Simulation summary

Al2 Cu2 Ni1, thin (0001)-oriented layer, about 10 Å thick (on the ordered crystal's own axes) / DFT (PBEsol) / lattice constant a 2.679 Å / mean distance to the nearest neighbour 2.527 Å / height between the outermost atoms 8.050 Å
Al1 Cu2 In1 O4 in Pmma, #51, Cu-site Ag (AgCu) (site 1 of 2), 1 in 8 / r2SCAN meta-GGA / lattice constant a 11.54 Å / lattice constant b 3.052 Å / lattice constant c 5.409 Å / mean distance from the doped site to its 2 nearest neighbours 2.031 Å / change in volume per atom 0.919 %